Computed values

## CuO2Br in R-3m, (11-20) surface, 7.9 Å film
HSE06 results
remark: doubtful: it includes the strain energy of another functional's geometry
surface energy: 0.30 J m⁻²

## ZrIr in Cmcm, (0 0 1)-oriented surface, 8.6 Å thick
vdW-DF3-opt2 results
remark: doubtful: it includes the strain energy of another functional's geometry
surface energy: 2.27 J m⁻²

## UTi2O6 in C2/m, (110) surface, 10.3 Å film
r2SCAN results
surface energy: 0.85 J m⁻²

## ZrTiPd2 in P4/mmm, (1 1 0)-oriented surface, 6.5 Å thick
SevenNet-l3i5 (machine-learned potential) results
surface energy: 1.11 J m⁻²

## Co2AgCu in R3m, (11-20) surface, 6.5 Å film
r²SCAN+rVV10 results
remark: doubtful: it includes the strain energy of another functional's geometry
surface energy: 1.81 J m⁻²

## IrSbP in P21/c, (001) surface, 11.5 Å film
WC results
remark: doubtful: it includes the strain energy of another functional's geometry
surface energy: 1.49 J m⁻²

## WSb2S in C2/m, (1 1 0)-oriented surface, 9.4 Å thick
N12 results
remark: doubtful: it includes the strain energy of another functional's geometry
surface energy: 0.90 J m⁻²

## LaRhGe in I4_1md, (1 1 0)-oriented surface, 7.6 Å thick
r2SCAN results
surface energy: 1.17 J m⁻²